HfTi3V2Ta4C10 (space group Pm) by r2SCAN+SOC (remark: doubtful: it includes the strain energy of another functional's geometry) → energy of mixing from Ti2VTa2C5 and Hf2VTa2C5 in the R3m structure 6.998 meV/atom